DFT results

HSE run on BixEu1−xVO4 (x = 0.25) [I41/amd], randomly substituted solid solution finished: calculated energy gap = 2.99 eV
r²SCAN run on α-quartz SiO2 [P3221], Mg on Si's site next to P on Si's site (remark: the host may rearrange around Mg_Si–P_Si(+1); the host may rearrange around Mg_Si(0)) finished: binding energy Eb (positive means attraction) for Mg_Si⁰ + P_Si¹⁺ ⇌ (Mg_Si-P_Si)¹⁺ = 1.05 eV
HSE run on (20-1) monoclinic C8H14N2O9Sr surface [C2/c], outermost layer O (out of H2O), subsurface C, C, H2O, HO2, C, H, N, HO, C, SrC2H4O, C, HO, N, H, C, HO2, H2O, C, C, H2O and HO2, from the bulk band edges finished: VBM depth below vacuum = 7.41 eV
r²SCAN+rVV10 run on NiSc7Br12 [R-3], (10-10) surface, ending in Br over Br, Br, Sc, Br, Sc, Br, ScBr and NiSc, from the bulk band edges finished: VBM depth below vacuum = 3.98 eV
r²SCAN run on orthorhombic NaP [P212121], electron trapped by its own lattice distortion (remark: no self-trapped carrier was found) finished: polaron self-trapping energy = 0.00 eV
r²SCAN with HSE06 band edges run on cubic Ga3AlP4 [P-43m], P interstitial (P_i) finished: no. of unpaired e⁻ (charge +1) = 0.00, no. of unpaired e⁻ (charge 0) = 1, no. of unpaired e⁻ (charge -1) = 0.00
r²SCAN run on (101) monoclinic Eu3Al2P4 surface [C2/c], outermost layer Al, subsurface P finished: work function Φ = 2.80 eV
r²SCAN run on orthorhombic Sc2S3 [Fddd] finished: E above hull = 0.0 meV/atom, cohesive energy = 5.58 eV atom⁻¹, ρ = 2.89 g/cc [experiment: cohesive energy = 5.71 eV per atom (heats of formation), density = 2.91 g/cm³]